MoSiC2 (space group #115)
functional: DFT (r2SCAN)
DOS within ~0.2 eV of E_F: 0.684 states/eV per atom
average Fermi velocity: 3.823 10⁵ m/s

Nb2AsP (space group Imm2), -1.5% biaxial strain in the (001) plane
functional: DFT (PBEsol)
DOS within ~0.2 eV of E_F: 0.177 states/eV per atom
strain energy: 8.212 meV atom⁻¹
average in-plane normal stress (+ tensile, − compressive): -5.238 GPa

PbGeCS (space group P3m1)
functional: RPBE
DOS within ~0.2 eV of E_F: 0.500 states/eV per atom
average Fermi velocity: 5.443 10⁵ m/s

BaCuGaP2 (space group #119), uniaxial strain ∥ [100]: -1%
functional: DFT (PBE)
remark: doubtful
DOS within ~0.2 eV of E_F: 0.099 states/eV per atom